First-principles data

| Formula | System | Method | Remark | E<sub>rem</sub>, lowest value among the sites found, any ligands sourced from the surface [eV] |
|---|---|---|---|---|
| H-saturated 4H-SiC(000-1) (one H on each topmost C) after 6.1 H/nm² of adsorption | removal of one surface atom as CH4(g), 0.98 nm² supercell | rev-vdW-DF2//r2SCAN+rVV10 | not checked against measurements; a rebuilt layer, which a real surface needn't reach; an upper bound; on the hexagonally stacked one of this polytype's two terraces | 3.34 |